With r2SCAN+rVV10, we obtain for Pca2₁ ZrO₂ with Sc on 6.25% and Mo on 3.12% of the cation sites (stress-free, one quasi-random Zr29Sc2MoO64 cell) a mean qB(Sc) of 2.13 e and a mean qB(Mo) of 2.85 e.
With r2SCAN+rVV10, we obtain for orthorhombic antipolar HfO₂ (space group No. 61, Pbca) containing scandium on 12.5% of its cation sites and charge-balancing oxygen vacancies on 3.12% of its O sites (clamped to the polar phase's (111) plane at 0% biaxial strain, in its own lowest orientation, one quasi-random Hf28Sc4O62 cell) a mean qB(Sc) of 2.13 e, a mean qB(Hf) of 2.72 e and a mean qB(O) of -1.37 e.